First-principles data

PET-OMat-S (machine-learned potential) gives Zr$_{3}$MoN$_{4}$ [No. 65] a B$_{0}$ of 253 GPa.
MACE-MPA-0 (machine-learned potential) predicts that MnFePd$_{3}$Co$_{3}$ [No. 10] has a B$_{0}$ of 164 GPa.
GFN1-xTB (tight binding) predicts that ordered Si$_{0.5}$Ge$_{0.5}$ [No. 194] has a B$_{0}$ of 105 GPa.
MEAM (force field) predicts that MnFe$_{2}$Ni [No. 156] has a B$_{0}$ of 167 GPa.
MACE-MPA-0+D3(BJ) (machine-learned potential) gives CsAgO [No. 63] a B$_{0}$ of 24 GPa.
DFT (PBE) predicts that zinc-blende CdS [F-43m] has a B$_{0}$ of 54 GPa. In experiments on CdS (P63mc), the bulk modulus is 64.3 GPa.
SevenNet-l3i5 (machine-learned potential) predicts that MgZrRuZn [No. 216] has a B$_{0}$ of 105 GPa.
SevenNet-0 (machine-learned potential) gives Co2PtSi6 [I4/mmm] a B$_{0}$ of 138 GPa.
DFT (PBEsol) gives YLuF6 [P2/m] a B$_{0}$ of 89 GPa.
WC gives ZrCoAs [F-43m] a B$_{0}$ of 167 GPa.
SevenNet-0 (machine-learned potential) predicts that Ti$_{3}$Co$_{3}$GeSi$_{2}$ [No. 189] has a B$_{0}$ of 179 GPa.
DFT (PBE) gives ordered Ba$_{0.5}$Sr$_{0.5}$Ga$_{2}$ [No. 47] a B$_{0}$ of 39 GPa.
MACE-MPA-0 (machine-learned potential) predicts that CaCo$_{2}$PAs [No. 107] (remark: doubtful: it relaxed to a cell whose proportions differ from the given one's by over 8%) has a B$_{0}$ of 60 GPa.
Tersoff (force field) predicts that silicon has a B$_{0}$ of 98 GPa. Measurements on it find a bulk modulus of 97.9 GPa (diamond, isothermal).
DFT (PBEsol) predicts that ordered Sn$_{0.25}$Ge$_{0.25}$Si$_{0.5}$O$_{2}$ [No. 12] has a B$_{0}$ of 251 GPa.
r2SCAN meta-GGA gives ordered In$_{0.5}$Al$_{0.5}$P$_{0.5}$Sb$_{0.5}$ [No. 156] a B$_{0}$ of 61 GPa.